DFT results

Formula	Space group	System	Functional	Remark	Substitution energy [eV]
Ge5Si9	R3m, rhombohedral	As substituting for Ge (site 1 of 5), 1/15 substitution	AM05	doubtful: it includes the strain energy of another functional's geometry	0.63
SnSi3Ge4	P1, triclinic	C substituting for Ge (site 1 of 4), 1/16 substitution	PBEsol	-	1.82
In3Al2N5	R3m, rhombohedral	Sn substituting for In (site 2 of 3), 1/12 substitution	PBE	doubtful	0.54
t-Te	-	substitutional Br, 1/27 substitution	PBEsol	doubtful	-0.17
hexagonal La2O3	P-3m1, trigonal	P substituting for O (6-fold site), +1.5% biaxial strain in the (0001) plane, 1/18 doping	PBE+D3	doubtful: it includes the strain energy of another functional's geometry	5.70
zinc-blende GaSb	F-43m	Ge substituting for Sb, 1 in 16	PBEsol	doubtful	0.28
GaBP2	R3m, rhombohedral	In substituting for Ga, 1/7 substitution	PET-OMat-S (machine-learned potential)	-	1.32
TiSi4C5	R3m, rhombohedral	B substituting for C (site 2 of 5), 1/20 substitution	LDA	doubtful: it includes the strain energy of another functional's geometry	1.93
WC-type TaC	P-6m2	Se substituting for C, 1 in 18	PBE	-	0.21
InGaSb2	Cm, monoclinic	Al substituting for Ga (6-fold site), 1/8 substitution	r²SCAN	-	0.06
InGaZnO4	R3m, rhombohedral	Sb substituting for Zn, 1/4 substitution	MACE-MPA-0 (machine-learned potential)	-	2.10
As4SeS	P3m1	I substituting for Se (site 2 of 2), 1 in 6	MACE-MPA-0 (machine-learned potential)	doubtful: it includes the strain energy of another functional's geometry	-0.37